Computed values

Crystal  System  Functional  Remark  Result
amorphous SiOₓ with x = 1.5 (modelled as Si44O66)  reaction Si-Si + HF → Si-F + H-Si of one molecule with one Si-Si bond, at one 2.37 Å bond picked for a low product, with the attacked Si bonded to 3 O and 1 Si, and the leaving Si to 2 O and 2 Si at angles of 99°, 109° and 117° to the bond  rev-vdW-DF2 on r²SCAN+rVV10 geometries  barely checked against measurements; the glass is a bond-switching model; other bonds change too; probably about 0.2 eV too low, to judge by coupled cluster on molecules  ΔE‡ (relative to the separated gas molecule and glass) 1.50 eV; energy barrier relative to the most stable pre-reaction complex at the bond 1.69 eV
bare TiN(100) slab  reaction Ru(tmm)(CO)3 → Ru(tmm)(CO)2* + CO* (Ru(tmm)(CO)3 = tricarbonyl(trimethylenemethane)ruthenium) at a full inhibitor layer of trichloro(propyl)silane (bound by Si(nPr)Cl3 → SiC3H7Cl2* + Cl*; 1.7 per nm²), lateral cell area: 1.78 nm²  r²SCAN+rVV10  not checked against measurements; from a constrained structure, not a true saddle  ΔE_TS (vs. separated reactants) 0.43 eV; transition-state energy relative to the adsorbed state 1.57 eV; ΔE_TS = E_TS(with inhibitor) − E_TS(without inhibitor), best site on each surface 1.20 eV
Cu (111), bare  reaction Hf(OtBu)4 → Hf(OtBu)3* + OtBu* (Hf(OtBu)4 = tetrakis(tert-butoxo)hafnium) at a full inhibitor layer of acetylacetone (enol) (bound by Hacac → C5H7O2* + ½ H2; 2.7 per nm²), lateral cell area: 1.48 nm²  rev-vdW-DF2//r²SCAN+rVV10  not checked against measurements; an unconfirmed saddle; the inhibitors move aside, over an unknown barrier  ΔE_TS (vs. separated reactants) 1.41 eV; transition-state energy relative to the adsorbed state 1.93 eV; ΔE_TS = E_TS(with inhibitor) − E_TS(without inhibitor), best site on each surface 1.76 eV
amorphous SiO₂ film surface with an areal OH density of 4.1/nm²  reaction O-H* + MoO2Br2 → O-MoO2Br* + HBr at a full inhibitor layer of acetic acid (bound by AcOH + OH* → C2H3O2* + H2O; 3.4 per nm²), lateral cell area: 1.45 nm²  HSE06-D3(BJ)//r²SCAN+rVV10  not checked against measurements; one patch of a glass that a learned potential made; the slab has a lower form  ΔE_TS (vs. separated reactants) 0.71 eV; transition-state energy relative to the adsorbed state 1.64 eV; ΔE_TS = E_TS(with inhibitor) − E_TS(without inhibitor), best site on each surface 0.77 eV; reaction energy with the products still adsorbed, referenced to the separated reactants -0.32 eV; reaction energy between isolated reactants and isolated products 0.07 eV
organosilicate glass (SiCOH) in porous form (methyl:Si = 2:3, cell formula Si₂₇C₁₈O₄₅H₅₄)  reaction Si-O + HF → Si-F + H-O of one molecule with one Si-O bond, single typical site: bond length 1.63 Å, Si under attack with 3 O and 1 C neighbors, departing O with 2 Si neighbors and a bond angle of 133°  PBE0-D3(BJ) on r²SCAN+rVV10 geometries  barely checked against measurements; the glass is a bond-switching model; probably about 0.2 eV too low, to judge by coupled cluster on molecules  ΔE‡ (relative to the separated gas molecule and glass) 1.04 eV; energy barrier relative to the most stable pre-reaction complex at the bond 1.42 eV
W (110), bare  reaction Zr(NMe2)4 → C8H23N4Zr* + H* (by C-H scission; Zr(NMe2)4 = tetrakis(dimethylamido)zirconium) at a full inhibitor layer of bis(dimethylamino)dimethylsilane (bound by SiMe2(NMe2)2 → SiC4H12N* + C2H6N*; 1.3 per nm²), lateral cell area: 1.48 nm²  r²SCAN+rVV10  not checked against measurements  ΔE_TS (vs. separated reactants) 0.71 eV; transition-state energy relative to the adsorbed state 1.51 eV; ΔE_TS = E_TS(with inhibitor) − E_TS(without inhibitor), best site on each surface 4.49 eV
fluorosilicate glass (SiOF) with 7% F (modelled as Si36F8O68)  reaction Si-F + HBr → Si-Br + HF of one molecule with one Si-F bond, at one 1.57 Å bond picked as typical, with the attacked Si bonded to 1 F and 3 O, and the leaving F to 1 Si  r²SCAN on r²SCAN+rVV10 geometries  barely checked against measurements; the glass is a bond-switching model; probably about 0.2 eV too low, to judge by coupled cluster on molecules  ΔE‡ (relative to the separated gas molecule and glass) 1.97 eV; energy barrier relative to the most stable pre-reaction complex at the bond 2.06 eV
amorphous Si2N2O  reaction Si-N + HBr → Si-Br + H-N of one molecule with one Si-N bond, lowest found in a search over such bonds  r²SCAN+rVV10  barely checked against measurements; a learned potential made the glass; probably about 0.2 eV too low, to judge by coupled cluster on molecules; the molecule may have easier ways to react; the attacked bond doesn't fully break  ΔE‡ (relative to the separated gas molecule and glass) 0.63 eV
hydroxylated m-ZrO₂(1̄11) with 4.5 × 10¹⁴ bridging OH/cm²  reaction O-H* + MoO2Cl2 → O-MoO2Cl* + HCl at a full inhibitor layer of aniline (bound by aniline + OH* → C6H6N* + H2O; 2.3 per nm²), lateral cell area: 1.33 nm²  optB88-vdW//r²SCAN+rVV10  not checked against measurements; from a constrained structure, not a true saddle; the products lie above the transition state  ΔE_TS (vs. separated reactants) -0.55 eV; ΔE_TS = E_TS(with inhibitor) − E_TS(without inhibitor), best site on each surface 1.31 eV
a-Si₃N₄ with 4.3 NH₂/nm² and 4.3 NH/nm²  reaction N-H* + HfI4 → N-HfI3* + HI at a full inhibitor layer of butanal (bound by butanal → C4H8O*; 0.9 per nm²), lateral cell area: 1.16 nm²  r²SCAN+rVV10  not checked against measurements; its edge-sharing tetrahedra may be unusually reactive; one patch of a glass that a learned potential made; the slab has a lower form  ΔE_TS (vs. separated reactants) -1.23 eV; transition-state energy relative to the adsorbed state 0.53 eV; ΔE_TS = E_TS(with inhibitor) − E_TS(without inhibitor), best site on each surface 0.12 eV
a-Si:H with C_H = 10 at.% (simulation cell: H₁₂Si₁₀₈)  reaction Si-Si + H2 → Si-H + H-Si of one molecule with one Si-Si bond, at one 2.43 Å bond picked for a low product, with the attacked Si bonded to 4 Si, and the leaving Si to 4 Si at angles of 62°, 91° and 119° to the bond  r²SCAN+rVV10  barely checked against measurements; a learned potential made the glass; some cells of the glass have a lower form; probably about 0.2 eV too low, to judge by coupled cluster on molecules; the highest of 2 saddles; a higher saddle may lie on the way  ΔE‡ (relative to the separated gas molecule and glass) 1.36 eV
amorphous HfO₂ film surface with an areal OH density of 6.7/nm²  reaction O-H* + HfCl4 → O-HfCl3* + HCl at a full inhibitor layer of hexanethiol (bound by HexSH + OH* → C6H13S* + H2O; 4.2 per nm²), lateral cell area: 1.19 nm²  rev-vdW-DF2//r²SCAN+rVV10  not checked against measurements; from a constrained structure, not a true saddle; one patch of a glass that a learned potential made; the true top may be higher  ΔE_TS (vs. separated reactants) 0.66 eV; transition-state energy relative to the adsorbed state 1.05 eV; ΔE_TS = E_TS(with inhibitor) − E_TS(without inhibitor), best site on each surface 1.97 eV